DFT results

Compound; Method; Result
1T'-MoTe2 (001) with a PtTe (0001) overlayer; r2SCAN+rVV10; "work of separation 0.37 J/m²; shortest distance across 3.66 Å; contact potential -0.04 eV"
Mg3Nb6O11 (0001) with a FeAs2 (001) overlayer; r2SCAN+rVV10; "work of separation 1.42 J/m²; shortest distance across 2.01 Å; interface dipole 1.16 eV"